DFT results

1. Al1 Nb1 Ti1 (P6_3/mmc), strained +2.4% in shear between [11-20] and [1-100]: DFT-HSE06 lowest optical phonon at the zone centre (negative if imaginary) 127.2 cm⁻¹
2. Ti2CoSi (F-43m), on the lattice of Ti2CoGa: SevenNet-l3i5 (machine-learned potential) lowest optical phonon at the zone centre (negative if imaginary) 64.80 cm⁻¹